r²SCAN gives Hg-doped GaN (P63mc, 1.39% of Ga sites substituted, 6.1×10²⁰ cm⁻³) (neutral dopants on a regular lattice, r2SCAN cell of the dopant-free crystal, SOC off) (remark: not checked against measurements; its carriers are neither clearly free nor bound; the valence band edge is ill-defined) a doping-induced shift of the lowest level of the split valence band edge (minority spin) of -0.098 eV, a minority-spin spectral weight of the lowest level of the split valence band edge of 53 %, a shift of the second-lowest minority-spin VBM-derived level upon doping of 0.232 eV and a minority-spin spectral weight of the second-lowest VBM sublevel of 41 %.
r²SCAN gives O-doped 3C-SiC (F-43m, 7.6×10²⁰ cm⁻³, 1.56% of Si sites substituted) (periodic neutral dopants on C2v sites, pristine r2SCAN cell, no SOC) (remark: not checked against measurements) a doping-induced shift of the lowest level of the split valence band edge (minority spin) of -0.037 eV, a minority-spin spectral weight of the lowest level of the split valence band edge of 32 %, a shift of the second-lowest minority-spin VBM-derived level upon doping of 0.018 eV, a minority-spin spectral weight of the second-lowest VBM sublevel of 32 %, a minority-spin ΔE of the third-lowest split VBM level relative to the undoped VBM of 0.114 eV and a share of the valence band edge spectral weight carried by its third-lowest sublevel, minority spin of 26 %.
r²SCAN gives C-doped AlN (P63mc, 1.39% of Al sites substituted, 6.7×10²⁰ cm⁻³) (supercell with periodic neutral dopants, lattice constants from r2SCAN for the undoped host, m site, no spin-orbit) (remark: not checked against measurements; another form is close in energy, and other methods may prefer it) a doping-induced shift of the lowest level of the split valence band edge (majority spin) of -0.274 eV, a majority-spin VB edge spectral weight in the lowest split component of 9 %, a doping-induced valence-band-edge shift ΔEv for the second-lowest split component (majority spin) of 0.037 eV and a spectral weight of the second-lowest majority-spin level derived from the valence-band edge of 83 %.
LAK on r2SCAN geometries predicts that V-doped Si3Ge (P-4m2, 6.25% of Ge sites substituted, 7.5×10²⁰ cm⁻³) (ordered alloy supercell, periodic charge-neutral doping, pristine r2SCAN lattice constants, SOC not included) (remark: not checked against measurements) has a doping-induced shift of the lowest level of the split valence band edge (majority spin) of -0.220 eV, a majority-spin VB edge spectral weight in the lowest split component of 80 %, a doping-induced valence-band-edge shift ΔEv for the second-lowest split component (majority spin) of 1.257 eV and a spectral weight of the second-lowest majority-spin level derived from the valence-band edge of 14 %.
LAK on r2SCAN geometries predicts that Ga-doped Si3Ge (P-4m2, 0.694% of Si sites substituted, 2.5×10²⁰ cm⁻³) (ordered alloy host, neutral dopants in a periodic supercell, site with 2 Si and 2 Ge neighbors, lattice fixed at undoped r2SCAN values, C2v site, without spin-orbit coupling) (remark: not checked against measurements; another form is close in energy, and other methods may prefer it) has an Ev(doped) − Ev(undoped) for the lowest sublevel of the split edge of -0.250 eV, a VBM spectral weight (lowest split component) of 8 %, an energy shift upon doping of the second-lowest component of the split valence band maximum of 0.069 eV and a SW of the 2nd-lowest VBM sublevel of 90 %.
HSE06 on r2SCAN geometries gives 3C-SiC (F-43m) with Mn on 3.12% of the Si sites (1.5×10²¹ cm⁻³) (periodic array of neutral dopants, at the undoped r2SCAN lattice, no spin-orbit coupling) (remark: not checked against measurements) a doping-induced shift of the lowest level of the split valence band edge (majority spin) of -0.188 eV, a majority-spin VB edge spectral weight in the lowest split component of 81 %, a doping-induced valence-band-edge shift ΔEv for the second-lowest split component (majority spin) of 1.693 eV and a spectral weight of the second-lowest majority-spin level derived from the valence-band edge of 11 %.
LAK on r2SCAN geometries predicts that Si-doped InAlP2 (P4̅m2), 3.12% Si_P, 6.8×10²⁰ cm⁻³ (ordered alloy supercell, periodic charge-neutral doping, pristine r2SCAN lattice constants, SOC not included) (remark: not checked against measurements; the valence band edge is ill-defined) has a doping-induced shift of the lowest level of the split valence band edge (minority spin) of -0.205 eV, a minority-spin spectral weight of the lowest level of the split valence band edge of 28 %, a shift of the second-lowest minority-spin VBM-derived level upon doping of 0.096 eV, a minority-spin spectral weight of the second-lowest VBM sublevel of 46 %, a minority-spin ΔE of the third-lowest split VBM level relative to the undoped VBM of 0.595 eV and a share of the valence band edge spectral weight carried by its third-lowest sublevel, minority spin of 21 %.
LAK on r2SCAN+rVV10 geometries gives γ-InSe in space group R3m with N on 6.25% of its Se sites, N(N) = 1.1×10²¹ cm⁻³ (bulk layered host, neutral dopant superlattice, site next to 3 In on the +z side of its layer, pristine r2SCAN+rVV10 lattice constants, dopant site symmetry 3m, without spin-orbit coupling) (remark: not checked against measurements; another form is close in energy, and other methods may prefer it; its carriers are neither clearly free nor bound; the valence band edge is ill-defined) a doping-induced shift of the lowest level of the split valence band edge (minority spin) of -0.669 eV, a minority-spin spectral weight of the lowest level of the split valence band edge of 27 %, a shift of the second-lowest minority-spin VBM-derived level upon doping of 0.376 eV and a minority-spin spectral weight of the second-lowest VBM sublevel of 64 %.
TASK on r2SCAN geometries predicts that Cd-doped 4H-SiC (P6₃mc, 1.3×10²¹ cm⁻³, 2.78% of Si sites substituted) (ordered neutral h-site dopants, 4 C neighbors, undoped-host lattice (r2SCAN), site sym. 3m, w/o SOC) (remark: not checked against measurements; another form is close in energy, and other methods may prefer it; the valence band edge is ill-defined) has a doping-induced shift of the lowest level of the split valence band edge (majority spin) of -0.236 eV, a majority-spin VB edge spectral weight in the lowest split component of 60 %, a doping-induced valence-band-edge shift ΔEv for the second-lowest split component (majority spin) of 0.355 eV and a spectral weight of the second-lowest majority-spin level derived from the valence-band edge of 35 %.
TASK on r2SCAN geometries predicts that c-Si (Fd-3m) at a substitutional Cd doping level of 7.7×10²⁰ cm⁻³ (atomic fraction 1.56%) (neutral dopants on a regular lattice, r2SCAN cell of the dopant-free crystal, SOC off) (remark: not checked against measurements; its carriers are neither clearly free nor bound; the valence band edge is ill-defined) has a doping-induced shift of the lowest level of the split valence band edge (minority spin) of -0.449 eV, a minority-spin spectral weight of the lowest level of the split valence band edge of 42 %, a shift of the second-lowest minority-spin VBM-derived level upon doping of 0.538 eV and a minority-spin spectral weight of the second-lowest VBM sublevel of 56 %.
r²SCAN gives cubic SrTiO3 (Pm-3m) containing 2.1×10²¹ cm⁻³ substitutional Cl on O sites (4.17% site fraction) (neutral dopants on a regular lattice, r2SCAN cell of the dopant-free crystal, SOC off) (remark: not checked against measurements; forms that distort the whole host were lower) an Ev(doped) − Ev(undoped) for the lowest sublevel of the split edge of -0.201 eV, a VBM spectral weight (lowest split component) of 7 %, an energy shift upon doping of the second-lowest component of the split valence band maximum of -0.091 eV, a SW of the 2nd-lowest VBM sublevel of 56 %, a ΔEVB of the third-lowest split valence band edge level on doping of 0.008 eV and a spectral weight of the third-lowest VBM-derived level of 33 %.
r²SCAN predicts that cubic SrTiO3 (Pm-3m) containing 2.1×10²¹ cm⁻³ substitutional Sb on Ti sites (12.5% site fraction) (neutral dopants on a regular lattice, r2SCAN cell of the dopant-free crystal, SOC off) (remark: not checked against measurements; forms that distort the whole host were lower) has an Ev(doped) − Ev(undoped) for the lowest sublevel of the split edge of -0.365 eV, a VBM spectral weight (lowest split component) of 32 %, an energy shift upon doping of the second-lowest component of the split valence band maximum of -0.123 eV and a SW of the 2nd-lowest VBM sublevel of 67 %.